CsH4K2Rb (space group I4/mmm) by r²SCAN+rVV10 => in-plane electron effective mass m*ab 0.55 mₑ, electron effective mass along c 0.52 mₑ